{"compound": "indium nitride (InN)", "system": "(11-20) thin film, about 7 Å thick", "method": "HSE06@PBE", "ionization potential [eV]": 5.97}
{"compound": "InGaS2", "space_group": "P63mc", "system": "sheet, 1 layer", "method": "PBE+D3(BJ)", "remark": "doubtful", "ionization potential [eV]": 6.21}
{"compound": "trigonal AlGa2AsSb2(11-20) surface", "space_group": "P3m1", "system": "6.4 Å film", "method": "DFT (LDA)", "ionization potential [eV]": 5.10}
{"compound": "alpha-Sn", "space_group": "Fd-3m", "system": "(001) surface, 6.6 Å film, hydrogen-capped", "method": "DFT-PBE", "ionization potential [eV]": 5.07}
{"compound": "trigonal AlIn2P3(10-10) surface", "space_group": "P-3m1", "system": "6.6 Å film", "method": "DFT-r2SCAN", "ionization potential [eV]": 4.48}
{"compound": "zinc-blende SnC", "space_group": "F-43m", "system": "(110) surface, 5.3 Å film, hydrogen-capped", "method": "DFT-r2SCAN", "ionization potential [eV]": 4.83}
{"compound": "LaSO", "space_group": "Cmce", "system": "(110) surface, 10.7 Å film", "method": "BLYP+D3(BJ)", "ionization potential [eV]": 3.19}
{"compound": "alpha-quartz germania(0001) surface", "space_group": "P3221", "system": "9.6 Å film", "method": "HSE06@PBE", "ionization potential [eV]": 9.64}